First-principles data

| Formula | Space group | System | Theory | Remark | Result |
|---|---|---|---|---|---|
| As4 Ga7 N1 P2 | P1 | Sn-for-As substitution (site 4 of 4), 1-in-8 replacement | HSE | doubtful: the cells may differ in a second way, such as a distortion that only some of them made, so their differences needn't come from the stated change | calculated max. energy gap near EF 0.520 eV |
| Ba2Bi2O2Te3 | C2/m | neutral Ba vacancy, 27-atom cell | HSE | - | calculated max. energy gap near EF 1.676 eV; calculated energy separation between the highest filled and lowest empty states 0.000 eV |
| Cd1 S1 Se1 Zn1 | Pm | - | r²SCAN | - | a 6.627 Å; lattice constant b 4.052 Å; cell length c 7.136 Å; density ρ 5.006 g cm⁻³; average nearest-neighbor distance 2.420 Å; angle β between the conventional lattice vectors a and c 90.02 degrees |
| Ag1 Li1 Mn2 S8 Zr2 | Imm2 | - | GGA-PBEsol | not the ground state | net magnetic moment μ 0.53 μ_B/atom |
| Ti4VC2N3 | R3m | Sn substituting for Ti (site 1 of 4), 1 in 16 | HISS | - | mean density of states in a window of roughly ±0.4 eV centred on EF 0.243 states/eV per atom |
| Fe2 Pd1 Pt1 | P4/mmm | - | GGA-PBEsol | - | a 2.677 Å; cell length c 14.84 Å; density ρ 12.90 g cm⁻³; average nearest-neighbor distance 2.649 Å; separation of the closest pair of atoms 2.643 Å |
| La2Ir2Ni | Immm | (100) surface, 8.5 Å film | BLYP | - | mean density of states in a window of roughly ±0.2 eV centred on EF 0.998 states/eV per atom |
| Cd3O2Cl2 | P21/c | - | r²SCAN | - | E_form -1.30 eV atom⁻¹ |